First-principles data

monoclinic C8H6O2 (P2_1/c, No. 14) by r²SCAN+rVV10 => average Bader charge of C 0.23 e, average Bader charge of H 0.09 e, average Bader charge of O -1.19 e
tetragonal ZrTi2Ni4Sb4 (I-42m, No. 121) by r2SCAN => average Bader charge of Zr 1.56 e, average Bader charge of Ti 1.41 e, average Bader charge of Ni -0.73 e, average Bader charge of Sb -0.36 e
Y2RhPd3Ge4 (P-4m2) by r2SCAN => abs. cross section per particle volume (small sphere in water, 400–700 nm) 21 μm²/μm³, abs. cross section per particle volume (small sphere in water, 700–1350 nm) 5.7 μm²/μm³
SrCa3Zn2 (P4mm) by r2SCAN => bulk modulus B_0 24 GPa